[DFT (PBEsol)] monoclinic C1 Ge6 Si5 (Pm), silicon-site aluminum (AlSi) (site 2 of 5), 1 of 10 replaced: D(E) averaged from about 0.4 eV below to about 0.4 eV above EF = 0.154 states/eV per atom
[r2SCAN+rVV10] orthorhombic iron monoboride (FeB) (Cmcm), iron-site beryllium (BeFe), 1 of 12 replaced: D(E) averaged from about 0.4 eV below to about 0.4 eV above EF = 0.456 states/eV per atom, spin polarisation of the electronic states near the Fermi level = -42.79 %, net spin magnetic moment per cell = 19.72 μB, maximum atom-resolved spin moment = 2.014 μB
[PET-OMAD-S (machine-learned potential)] tetragonal Au1 In2 Pt11 Sc2 (I4/mmm): formation enthalpy = -0.7 eV per atom
[hybrid DFT (HSE06)] (10-10)-oriented rhombohedral Ba2 Ni2 Rh1 surface (R-3m), d_slab = 3.7 Å (remark: doubtful: a label or description may not fit the structure that was computed): magnetic moment per atom = 0.4 μB/atom